Calculated properties

Within r²SCAN+rVV10//rev-vdW-DF2, HCOOH(ads) → COOH(ads) + H(ads) on Ru(0001) at a PF3 precoverage of 2.9 nm⁻² (supercell area of 1.02 nm²) (remark: the same calculation in rev-vdW-DF2 missed its lab check on clean surfaces' barriers) is found to have an activation barrier from the adsorbed reactant of 0.22 eV, a reverse activation barrier from the separately adsorbed products of 0.94 eV and an energy of the transition state less that on the clean surface, both relative to the gas of 0.04 eV.

the reaction CH3CH2OH* → CH3CH2O* + H* on Mo(110) precovered with 2.9 (CH3)3CN per nm² (1.75 nm² cell) was studied in rev-vdW-DF2 (remark: this method missed its lab check on clean surfaces' barriers), where its activation barrier from the adsorbed reactant equals 0.37 eV and its reverse activation barrier from the separately adsorbed products equals 1.89 eV.